First-principles data

Compound  Space group  Case  Theory  Remark  Result
clean (001)-oriented C54 TiSi₂ surface  -  C atom (bonded to H, 2 C and Hf, and to Ti of the surface) of intact adsorbed HfCp(NMe2)3, adsorption density 0.64 nm⁻²  r²SCAN on r²SCAN+rVV10 geometries  the thin slab distorts; the surface is metastable, as it has a lower form; partly dissociated, with a bond stretched by over 18%; at best metastable, as a reacted form is lower  C Bader charge (ground state) -0.37 e; final-state Bader charge of C, including the core-hole charge -1.24 e; adsorbate Bader electron gain in the core-hole state (overstates charge transfer) 0.81
pristine (110) facet of Ta  -  ordered monolayer of the phosphonic acid C11H25O3P (R-PO(OH)2 → RPO3H* + ½ H2, R = undecyl)  r²SCAN+rVV10 on rev-vdW-DF2 geometries  this kind of calculation missed its lab check  most favourable monolayer density in terms of energy per molecule (of 3.72, 4.35 and 5.21) 3.72 molecules/nm²
atomic N adsorbed as a layer on the Al- and Rh-terminated (110) face of RhAl  -  θ_N = 5.3 atoms/nm²  BEEF-vdW on rescaled rev-vdW-DF2 geometries  the same calculation in rev-vdW-DF2 missed its lab check on pure metals; metastable, as a structure with two adatoms bonded lies lower  average N adsorption energy referenced to gaseous NH₃ less 3/2 H₂, negative if exothermic 1.21 eV
cubic diamond (C)  -  substitutional Se atom, charge -1, spin 1/2, about Cs symmetry, nucleus: C with 4 C at 1.53 to 1.57 Å, 3.07 Å from the atom with the most spin, mean of 2 alike  r²SCAN on HSE06 geometries  this charge is never the stable one; probably depends on the cell's size; in a test radical the isotropic part was over 25% off the all-electron value  ¹³C Fermi contact term a 31.0 MHz; axial component b of the carbon-13 hyperfine tensor (A∥ = a + 2b) 0.90 MHz
SiC  F4̄3m, cubic  undissociated screw dislocation with interstitial F at its core,, Burgers vector 1/2⟨110⟩, line along ⟨110⟩, core structure: glide set, reconstructed with a double period, one defect per 12.3 Å of line  HSE06 on r²SCAN geometries  the same calculation in r2SCAN missed its lab check in Si  binding energy to the dislocation (positive = attractive) at a Fermi level 0.49 eV above the VBM 6.11 eV; binding energy to the dislocation (positive = attractive) at a Fermi level 2.23 eV above the VBM 3.96 eV
MgZnSe2  P-4m2  Ir on Zn's site, an ordered alloy, with the pure elements as reservoirs  HSE  a hybrid suits this metal reservoir poorly; not checked against measurements  E_form (E_F at midgap) 3.45 eV; defect charge state q (E_F at midgap) 0.00 e; formation energy at the VBM for charge state +2 2.20 eV; formation energy at the VBM for charge state +1 2.48 eV; formation energy at the VBM for charge state 0 3.45 eV; formation energy at the VBM for charge state -1 5.86 eV
ligand exchange between RhF₆ and SiH₃N(CH₃)₂ to give Rh(N(CH₃)₂)F₅ and SiH₃F in the gas phase  -  -  transition-state theory with Eckart tunneling on PW6B95-D3(BJ)//ωB97X-D3(BJ)  not checked against measurements; in ωB97M-V at 300 °C it's limited by collisions, so only an upper bound; needs a change of spin, so may be far slower; overstated, as the saddle lies below the reactants; a path in another spin may be far faster  log10 k at 100 °C (quartet path, high-pressure limit, k in cm³ molecule⁻¹ s⁻¹) -9.5; log10 k at 200 °C (quartet path, high-pressure limit, k in cm³ molecule⁻¹ s⁻¹) -9.5; log10 k at 300 °C (quartet path, high-pressure limit, k in cm³ molecule⁻¹ s⁻¹) -9.4; log10 k at 400 °C (quartet path, high-pressure limit, k in cm³ molecule⁻¹ s⁻¹) -9.4
amorphous In-Zn-O with In:Zn = 5:1  -  In atom (with a share of the trapped electrons; neighbours O at 2.14, 2.16, 2.17 and 2.18 Å; nearest metal In at 3.05 Å; 5.47 Å from the defect) at interstitial H (charge -1; as a hydroxyl; nearest metals In at 2.6 Å, In at 2.7 Å, In at 2.7 Å, In at 3.0 Å and In at 3.1 Å)  r²SCAN  such values missed their lab check, which had only other elements; a learned potential made the glass; it may ionize in a larger cell; metals trap two of the electrons, and in HSE06 such forms are almost never as stable as charge +1; includes a lasting rearrangement of the glass  QCC C_Q for In-115 -76 MHz; asymmetry parameter η of the electric field gradient tensor 0.55
HF-mediated Al–N bond scission in aqueous [Al(OH)₃–NH₂]⁻ (cluster model for AlN in alkaline media)  -  microsolvated by 3 extra waters, 1 mol/L etchant, metal binds the entering ligand first  LC-ωPBE-D3(BJ)/SMD//B3LYP-D4  this method missed its lab check; includes the metal's uptake of water; the metal may hold too few waters  G_rel of the reactant complex (RC) at 25 °C, with the infinitely separated reactants set to zero -74.6 kJ/mol
monolayer CuYP₂S₆ in the CuInP₂S₆ structure  -  dipole-up state, relaxation started from a polar geometry  HSE06 on r²SCAN+rVV10 geometries  not checked against measurements; another form is lower than the polar one  2D polarization P_z (+z upward, normal to the layers) 4.5 pC/m; ΔV (vacuum above minus vacuum below) 0.508 V
H/Si(100)-(2×1) with H-Si-Si-H dimers  -  etch step (*Si)2(*SiH)SiBr + Br2(g) → (*Si)2SiBr2 + *SiHBr (Br2 breaking the Si-Si dimer bond), 1.18 nm² supercell  HSE06-D3(BJ)//r²SCAN+rVV10  r2SCAN+rVV10 missed its lab check on barriers; a lower path may exist; for an etchant aimed at that atom, though a free one may go elsewhere  E(TS) − E(adsorbed reactants) 0.59 eV; transition state energy E_TS referenced to the free reactants 0.14 eV; effective barrier (largest energy rise from an earlier to a later state along the pathway) 0.59 eV
Ta at the fcc Rh Σ9 (114)[11̄0] symmetric tilt GB  -  most stable site, solute coverage of 1 atom per 1.23 nm²  r²SCAN  -  nearest Rh neighbour distance from the Ta solute 2.63 angstrom; Bader charge of the Ta solute 1.62 e; V_Voronoi of the Ta solute 15.1 Å³
GaAs  F4̄3m, cubic  Zn_Ga at the perfect screw dislocation, Burgers vector 1/2⟨110⟩, line along ⟨110⟩, core structure: glide set, reconstructed with a double period, one defect per 16.0 Å of line  HSE06 on r²SCAN geometries  the same calculation in r2SCAN missed its lab check in Si  E_b to the dislocation (q = -1, E_b > 0 attractive) 0.26 eV
TiB₂  P6/mmm, hexagonal  solute Mn atoms, chemical potentials bounded by the elemental phases or spontaneous vacancy formation, competing compounds not considered  r²SCAN  not checked against measurements; may not be converged with the cell's size; this route is in doubt  equilibrium activation energy for diffusion by the interstitial mechanism, relative to its most stable site (Ti-rich limit) 6.21 eV; equilibrium activation energy for diffusion by the interstitial mechanism, relative to its most stable site (B-rich limit) 9.57 eV
amorphous Ga-Zn-O with Ga:Zn = 1:1  -  Ga atom (bonded to 4 O; 3.37 Å from the defect) at interstitial H (charge -1; as H on metal; nearest metals Zn at 1.7 Å, Zn at 1.7 Å, Zn at 3.2 Å, Ga at 3.3 Å and Ga at 3.3 Å)  r²SCAN  not checked against measurements; a learned potential made the glass; usually not the lowest form at this charge; without the cell's charged background, about 0.2 eV higher per unit of positive charge; with the core hole its sign may differ  initial-state ΔBE(Ga 1s) vs. the Ga mean in the defect-free film -0.17 eV; Ga 1s binding energy shift in the initial-state approximation, relative to the same atom without the defect -0.17 eV
amorphous SiO₂ (OH/Si = 1/6, modeled as Si₃₆O₇₅H₆)  -  reaction Si-OH + HBr → Si-Br + H2O of one molecule with one Si-OH bond, at a representative 1.61 Å Si–O bond, with the attacked Si coordinated by 4 O, and the leaving O by 1 H and 1 Si at 121° to that bond  r²SCAN+rVV10  the glass is a bond-switching model; includes a lasting rearrangement of the glass  change in zero-point energy on forming the prereaction complex from the gas-phase molecule and the empty glass 0.03 eV; zero-point vibrational energy correction to ΔE_rxn (from the separated molecule and glass, by-product taken out to the gas phase) 0.04 eV
Zr₂Al₂O₇ in the amorphous state  -  reaction Al-O + H2 → Al-H + H-O of one molecule with one Al-O bond, for the bond that gave the lowest TS in the search  r²SCAN on r²SCAN+rVV10 geometries  barely checked against measurements; a learned potential made the glass; probably about 0.2 eV too low, to judge by coupled cluster on molecules; the search is unsure in glasses with a metal  E_TS − E(lowest state of the molecule beside the bond) 0.33 eV
pristine copper (100) substrate  -  surface Cu atom (bonded to H and 8 Cu; level with the adsorbate-free surface's top heavy atom; one of 4 alike) beside reacted trisilylamine (split into H8NSi3 (on Cu) and H (on Cu)), adsorption density 0.99 nm⁻²  r²SCAN ΔSCF on r²SCAN+rVV10 geometries  its lab check passed, but had no case like this; other products may be lower  E_B(Cu 2p3/2) (E_F = 0, calibrated to one experimental line) 932.65 eV; Cu 2p3/2 CLS relative to the substrate component -0.16 eV; Cu 2p3/2 core-level shift excluding final-state screening, relative to the same line of the substrate -0.39 eV; final-state contribution to the Cu 2p3/2 core-level shift relative to the substrate peak 0.23 eV
amorphous phase of In-Ga-Zn-O with 5:1:6 cation stoichiometry  -  O atom (bonded to 2 Ga and 1 Zn; 3.28 Å from the defect) at interstitial H (charge -1; as H on metal; nearest metals In at 1.9 Å, In at 2.1 Å, Zn at 2.7 Å, Zn at 2.9 Å and In at 3.1 Å)  r²SCAN  such values missed their lab check; a learned potential made the glass; usually not the lowest form at this charge  ¹⁷O quadrupole coupling constant (C_Q) 5.40 MHz; asymmetry parameter η of the electric field gradient tensor 0.66
interstitial O in amorphous Ga-Zn-O with an Ga/Zn atomic ratio of 2/1  -  electron chemical potential at the CBM, ½O₂ as the reservoir  HISS  a learned potential made the glass; not checked against measurements, and a related check on crystals missed  site-to-site variation (standard deviation) of ΔH_f for the defect with charge 0 0.23 eV; site-to-site variation (standard deviation) of ΔH_f for the defect with charge -2 0.47 eV
MFM capacitor at V = 0 (film: Pca21 Hf₀.₅Zr₀.₅O₂ (001), both electrodes: TiN (111) with N termination)  -  ordered alloy slab spanning 8 cation planes, NaCl-structure TiN constrained to the film's in-plane lattice, one domain, abrupt interfaces, 1/2 extra hydrogen per outermost cation at the top interface, P referenced to cubic fluorite and pointing at that interface  PBEsol on r²SCAN+rVV10 geometries  not checked against measurements; an electrode reconstructed; an electrode reconstructed in the reference capacitor  electron barrier shift ΔΦ_e at the upper interface (nonstoichiometric minus stoichiometric) -0.27 eV
hydroxylated α-Al2O3(0001), with 15.3 bridging OH per nm²  -  band of the O-H stretch of hydrogen-bonded OH bonded to two Al (the lower in wavenumber of 2 such; one mode per cell) at the reacting site after the step O-H* + MoOCl4 → O-MoOCl3* + HCl, 1.4 nm² cell  r²SCAN+rVV10  such values missed their lab check in r2SCAN+rVV10; the product may have lower forms; rough for a hydrogen-bonded group  anharmonic frequency (Morse estimate) 3370 cm⁻¹
vapor-phase ligand metathesis of Rh(CH₂CHCH₂)₃ with TiCl₄ giving Rh(CH₂CHCH₂)₂Cl and Ti(CH₂CHCH₂)Cl₃  -  -  ωB97X-D3(BJ)  -  relative entropy ΔS of the singlet TS in step 1 of 2 at 298 K and 1 bar (separated reactants as zero) -190.2 J/(mol K); zero-point energy contribution to the transition-state enthalpy relative to the separated reactants (singlet pathway, step 1 of 2) 4.7 kJ/mol
SiH₂I₂* dissociation to SiHI₂* and H* on the Ni/Si-terminated NiSi(111) surface at a preadsorbed Ni coverage of 7.8 nm⁻²  -  1.16 nm² surface supercell  harmonic transition-state theory on optB88-vdW//rev-vdW-DF2  the same calculation in rev-vdW-DF2 missed its lab check on clean surfaces' barriers; the surface itself rearranges; an adsorbate has partly split; an adsorbed state may be short-lived; it may split as it lands; the path may rise further; only an estimate, as no saddle converged; further bonds break past the saddle  log10 k_f(200 °C) in s⁻¹ 10.5; log10 k_f(300 °C) in s⁻¹ 10.9; log10 k_f(400 °C) in s⁻¹ 11.3
reaction Cu(acac)* + H* → Cu* + Hacac* on Al/Cu-terminated η2-CuAl(001) (axes b < c < a)  -  Hacac: acetylacetone (enol), acac: acetylacetonate  harmonic transition-state theory on RPBE//rev-vdW-DF2  the saddle is only one stage's, and another may be higher; DFT didn't follow the whole path  log10 of the site-normalized forward rate constant in s⁻¹ at unit coverages, 200 °C -4.8; log10 of the site-normalized forward rate constant in s⁻¹ at unit coverages, 300 °C -1.7; log10 of the site-normalized forward rate constant in s⁻¹ at unit coverages, 400 °C 0.5; log10 of the reverse reaction rate per site in s⁻¹ at unit coverages and 300 °C 1.0
extra O atom at an interstitial site near the amorphous Al₂O₃/amorphous In₃GaZn₂O₈ interface  -  2.4 Å into amorphous In₃GaZn₂O₈ from interface 1, bonded to 2 Ga + 1 O at charge +2 and to 2 Ga + 1 Zn at charge -2  HSE  one site in one model  total spin magnetisation in charge state +2 0.00 μ_B; shortest interatomic distance from the O atom to a bonded neighbor, O, charge state +2 1.425 angstrom; IAO charge on the oxygen atom (q = +2) -0.42 e
P substituting for Si at the coincidence interface of tetragonal MoSi₂(110) with β-Si₃N₄(0001)  -  1 solute per 0.53 nm², 3:1 surface unit cell match, twist angle 29.9°, Si₃N₄ strain 3.1% and 2.8%  RPBE  the same calculation in r2SCAN missed its lab check; an idealized interface, with no sites tried inside the Si3N4; the fracture surfaces are metastable  Rice-Wang ΔW_sep per solute, solute retained on the cleaved MoSi₂ surface (< 0 embrittling) 0.22 eV
AlN  -  Hg-for-Al substitution, charge +1, spin 1, about Cs symmetry, nucleus: N with 3 Al at 1.89 to 1.92 Å and 1 Hg at 2.26 Å, with the most spin, mean of 2 alike  r²SCAN on HSE06 geometries  -  ¹⁴N NQCC 5.11 MHz; integrated spin magnetization in the atom's Voronoi volume 0.504 electrons
amorphous In-Ga-Zn oxide (In:Ga:Zn = 1:3:2)  -  Ga atom (neighbours O at 1.82, 1.85 and 1.85 Å; H at 1.67 Å; nearest metal Ga at 2.98 Å; 1.67 Å from the defect) at an O vacancy holding one H (charge +1; as H on metal; the missing O was bonded to 3 Ga; nearest metals Ga at 1.8 Å, Ga at 1.8 Å, Ga at 3.3 Å, Ga at 3.4 Å and Ga at 3.4 Å)  HSE06 on r²SCAN geometries  such values missed their lab check; a learned potential made the glass  ⁷¹Ga C_Q -14.3 MHz; asymmetry parameter η of the electric field gradient tensor 0.65
amorphous InGaZnO₄ generated with a cooling rate of 3 K/ps  -  Zn atom (with a share of the trapped electrons; neighbours O at 2.01, 2.07 and 2.07 Å; nearest metal Ga at 2.40 Å; 1.41 Å from the defect) at an O vacancy with one H 3.6 Å away (charge -1; as H on metal; the missing O was bonded to 2 In and 1 Zn; the metals nearest to the vacant site are Zn at 1.4 Å, Ga at 1.5 Å, In at 2.4 Å, Zn at 2.9 Å and Zn at 3.5 Å)  r²SCAN  a learned potential made the glass; metals trap two of the electrons, and in HSE06 such forms are almost never as stable as charge +1  s-electron gain inside the atomic sphere vs. the same atom with no defect 0.08
amorphous Ga-Zn-O with Ga:Zn = 5:1  -  random O atom, pristine  LAK with a full core hole on r²SCAN geometries  such values missed their lab check; a learned potential made the glass  mean O K-edge centroid energy for O bonded to 3 Ga (26 sites, 528–548 eV window, 1 eV broadening, calibrated against the experimental ZnO peak) 538.88 eV; O K-edge XAS centroid (528–548 eV, 1 eV broadening, calibrated to the measured ZnO peak), averaged over the 6 sites bonded to 3 Ga and 1 Zn 538.98 eV
gas-phase dissociative electron attachment e⁻ + Se(NHMe)(NEtMe) → Se(NHMe) + NEtMe⁻  -  -  r²SCAN-D4//ωB97X-D3(BJ)  not checked against measurements  thermodynamic threshold energy at 0 K 1.09 eV